Q: What does r2SCAN give for Heusler Pd2MnGe (Fm-3m)?
A: The states at the Fermi level per eV per atom of its element (Pd 4d) is 0.27, the states at the Fermi level per eV per atom of its element (Mn 3d) is 0.28, the states at the Fermi level per eV per atom of its element (Ge 4s) is 0.097 and the states at the Fermi level per eV per atom of its element (Ge 4p) is 0.51.

Task: estimate the HSE06 result for SrNi2V2O8 (I41cd).
Answer: sizes of the largest moments within atomic spheres (Ni) 1.70 μB

Task: estimate the r2SCAN result for orthorhombic Ca2RhSi3 (Fmmm).
Answer: wavelength (dip in reflectance) 450 nm and reflectance (dip in reflectance) 37 %

Q: What does r2SCAN give for rhombohedral Sr2ScTeO6 (R-3)?
A: The volume is 13.5 Å³ per atom.

Q: What does r2SCAN give for Sr2IrPt3Si4 (P-4m2)?
A: The absorption of a small sphere in water (400 to 700 nm) is 25 μm²/μm³ and the absorption of a small sphere in water (700 to 1350 nm) is 5.2 μm²/μm³.

Task: estimate the r2SCAN shifted to the HSE06 gap result for orthorhombic Y3CrS6 (Pnnm).
Answer: refractive index at 589 nm (along a) 3.12, refractive index at 589 nm (along b) 3.21 and refractive index at 589 nm (along c) 3.17

Q: What does r2SCAN give for tetragonal Y2ScCSb (P4/mmm)?
A: The field gradient Vzz (Y) is -24.1 ×10²¹ V/m², the field gradient's asymmetry (Y) is 0.01, the field gradient Vzz (Sc) is -13.5 ×10²¹ V/m², the field gradient's asymmetry (Sc) is 0.00, the quadrupole coupling size (Sc) is 71.9 MHz and the highest NQR line (Sc) is 15.4 MHz.

Q: What does r2SCAN+rVV10 give for monoclinic Ca3RuBr3 (P21/m)?
A: The volume is 29.9 Å³ per atom.